Formula  Symmetry  System  Functional  Remark  Result
HfZrO<sub>4</sub>  Pc  oxygen divacancy (V<sub>O</sub>–V<sub>O</sub>), ordered phase of the alloy, minimum-energy defect configuration at each q  r²SCAN  its two charges lie on unlike sites or axes; not checked against measurements  trap level E<sub>t</sub> − E<sub>v</sub> (2-/0) 4.13 eV; pressure coefficient of the energy separation from the VBM up to the (0/-2) level 13 meV/GPa; pressure coefficient of E<sub>C</sub> − ε(0/-2) 0 meV/GPa
Se_ad on free-standing puckered single-layer SnSe  -  -  dielectric-dependent range-separated hybrid r²SCAN  such values missed their lab check  trap level E<sub>t</sub> − E<sub>v</sub> (0/2+) 0.13 eV; trap depth E<sub>c</sub> − E<sub>t</sub> (0/2+) 2.06 eV; (+2/0) charge transition level relative to the vacuum level -4.96 eV; trap level E<sub>t</sub> − E<sub>v</sub> (2-/0) 1.38 eV; trap depth E<sub>c</sub> − E<sub>t</sub> (2-/0) 0.81 eV; (0/-2) charge transition level relative to the vacuum level -3.70 eV
rhombohedral LiNbO<sub>3</sub>  R3c  interstitial arsenic atom  HSE06  a lower state may be missing; an unsure finite-size correction; the host's gap is unsure; the guest may have taken a host atom's site; this method missed its lab check  trap level E<sub>t</sub> − E<sub>v</sub> (3+/5+) 2.97 eV; trap depth E<sub>c</sub> − E<sub>t</sub> (3+/5+) 2.26 eV
tetragonal perovskite PbTiO<sub>3</sub>  -  interstitial tantalum atom  G0W0@r²SCAN + r²SCAN relaxation energies  a lower state may be missing; spin-orbit coupling matters here, and is left out; less sure for a partly filled d or f shell; an unsure finite-size correction; the host's gap is unsure; the guest may have taken a host atom's site; not converged with the cell's size; not checked against measurements  trap level E<sub>t</sub> − E<sub>v</sub> (4+/5+) 2.36 eV
B1 MgO  -  interstitial manganese atom  r²SCAN with HSE06 band edges  a lower state may be missing; the guest may have taken a host atom's site; less sure for a partly filled d or f shell; an unsure finite-size correction; the host's gap may be too narrow  trap level E<sub>t</sub> − E<sub>v</sub> (3+/4+) 0.79 eV; trap depth E<sub>c</sub> − E<sub>t</sub> (3+/4+) 5.75 eV
bixbyite Y<sub>2</sub>O<sub>3</sub>  -  interstitial tantalum atom  G0W0@r²SCAN + r²SCAN relaxation energies  a lower state may be missing; spin-orbit coupling matters here, and is left out; less sure for a partly filled d or f shell; an unsure finite-size correction; the host's gap may be too narrow; not converged with the cell's size; not checked against measurements  trap level E<sub>t</sub> − E<sub>v</sub> (4+/5+) 3.04 eV
monoclinic HfO<sub>2</sub>  -  rhenium-on-hafnium substitution  DD-RSH-CAM  spin-orbit coupling matters here, and is left out; less sure for a partly filled d or f shell  trap level E<sub>t</sub> − E<sub>v</sub> (-/0) 5.39 eV; trap depth E<sub>c</sub> − E<sub>t</sub> (-/0) 1.39 eV; trap level E<sub>t</sub> − E<sub>v</sub> (3-/-) 5.97 eV; trap depth E<sub>c</sub> − E<sub>t</sub> (3-/-) 0.82 eV
alpha-quartz SiO<sub>2</sub>  P3<sub>2</sub>21  interstitial platinum atom, total spin moment of 0 μB in the 0 charge state and 1 μB in the -1 charge state  HSE06  one charge is never the lowest (negative U)  trap level E<sub>t</sub> − E<sub>v</sub> (-/0) 6.44 eV; trap depth E<sub>c</sub> − E<sub>t</sub> (-/0) 1.39 eV
cubic SrTiO<sub>3</sub>  -  silicon-on-oxygen substitution  r²SCAN with HSE06 band edges  the perfect host is probably unstable at 0 K; a charge may not be stable; the host's gap is unsure  trap level E<sub>t</sub> − E<sub>v</sub> (2+/4+) 3.23 eV; trap depth E<sub>c</sub> − E<sub>t</sub> (2+/4+) 0.10 eV
monoclinic Ga<sub>2</sub>O<sub>3</sub>  -  fluorine-lithium pair (F<sub>O</sub>–Li<sub>Ga</sub>), lowest-energy configuration for each charge state  r²SCAN  not checked against measurements  trap level E<sub>t</sub> − E<sub>v</sub> (-/0) 0.60 eV; pressure coefficient of the energy separation from the VBM up to the (0/-1) level -5 meV/GPa; pressure coefficient of E<sub>C</sub> − ε(0/-1) 50 meV/GPa
C  Fd-3m  interstitial Ag  HSE06  a lower state may be missing; not converged with the cell's size; less sure for a partly filled d or f shell; the host's gap may be too narrow; this method missed its lab check  trap level E<sub>t</sub> − E<sub>v</sub> (0/+) 2.17 eV; trap depth E<sub>c</sub> − E<sub>t</sub> (0/+) 3.13 eV; trap level E<sub>t</sub> − E<sub>v</sub> (-/0) 3.57 eV; trap depth E<sub>c</sub> − E<sub>t</sub> (-/0) 1.73 eV
4H-SiC  -  interstitial tungsten atom  G0W0@r²SCAN + r²SCAN relaxation energies  a lower state may be missing; spin-orbit coupling matters here, and is left out; less sure for a partly filled d or f shell; the host's gap may be too narrow; not converged with the cell's size; not checked against measurements  trap level E<sub>t</sub> − E<sub>v</sub> (+/2+) 1.38 eV; trap level E<sub>t</sub> − E<sub>v</sub> (0/+) 2.06 eV